Computed values

| Crystal | Functional | Remark | Result |
|---|---|---|---|
| P-3m1 MgBr2(0001) on R-3 La4Ti3O12(0001) | r²SCAN+rVV10 | - | work of separation 0.319 J/m²; shortest distance across 3.28 Å; interface dipole 0.0807 eV |
| P4/ncc Sr3SiO5(101) on R-3m BaGeF6(11-20) | r²SCAN+rVV10 | - | work of separation 0.974 J/m²; shortest distance across 2.40 Å; interface dipole -0.629 eV |
| P-31m Ta2N(11-2-1) on Cmcm LaRh(111) | r²SCAN+rVV10 | - | work of separation 2.84 J/m²; shortest distance across 2.48 Å; contact potential 1.10 eV |
| Pa-3 MgTe2(110) on F-43m AlAs(110) | r²SCAN+rVV10 | - | work of separation 0.817 J/m²; shortest distance across 2.70 Å; interface dipole -0.199 eV |
| tetragonal MnPd(001)/tetragonal Ba2Nb5O9(001) stack | r²SCAN+rVV10 | - | work of separation 2.08 J/m²; shortest distance across 2.06 Å; contact potential 1.17 eV |
| P-3m1 TiS2(0001) on Pm-3m KMnF3(111) | r²SCAN+rVV10 | - | work of separation 0.356 J/m²; shortest distance across 2.62 Å; interface dipole 0.300 eV |
| rhombohedral NaInS2(10-14)/cubic MgSe(100) stack | r²SCAN+rVV10 | - | work of separation 0.956 J/m²; shortest distance across 2.58 Å; interface dipole -0.494 eV |
| hexagonal K3Bi(0001)/cubic Cs2PtCl6(111) stack | r²SCAN+rVV10 | - | work of separation 0.580 J/m²; shortest distance across 2.85 Å; interface dipole -2.50 eV |
| orthorhombic BaBr2(100)/cubic In2O3(110) stack, fit 2 | r²SCAN+rVV10 | - | work of separation 0.653 J/m²; shortest distance across 2.61 Å; interface dipole 1.04 eV |
| cubic AlP(110)/monoclinic Ta2O5(100) stack | r²SCAN+rVV10 | - | work of separation 0.695 J/m²; shortest distance across 1.74 Å; interface dipole -0.208 eV |
| cubic MgSe(100)/hexagonal ZnO(11-20) stack | r²SCAN+rVV10 | - | work of separation 1.92 J/m²; shortest distance across 2.03 Å; interface dipole -0.340 eV |
| rhombohedral PdCoO2(0001)/cubic FeNi3(111) stack | r²SCAN+rVV10 | - | work of separation 4.86 J/m²; shortest distance across 2.34 Å; contact potential -0.755 eV |
| Pmn21 Cu2ZnSiS4(010) on R3m InSe(0001) | r²SCAN+rVV10 | - | work of separation 0.257 J/m²; shortest distance across 3.45 Å; interface dipole -0.0250 eV |
| P63/m Si3N4(10-10) on P-3m1 SrMg2Sb2(10-11) | r²SCAN+rVV10 | - | work of separation 1.81 J/m²; shortest distance across 2.02 Å; interface dipole 1.29 eV |
| cubic NdMg2(111)/rhombohedral Bi2Se3(0001) stack | r²SCAN+rVV10 | this method failed a lab check: work of separation | work of separation 2.24 J/m² |
| Ag(111)–La2SiO5(100) (X1 oxyorthosilicate type) interface | r²SCAN+rVV10 | this method failed a lab check: a work of adhesion's change between two substrates | work of separation 0.770 J/m²; work of adhesion (at most twice the metal's surface energy) 0.775 J/m²; contact angle 112 degrees |